orthorhombic PtO3H2 (P212121)
functional: HSE06
theoretical direct band gap: 0.25 eV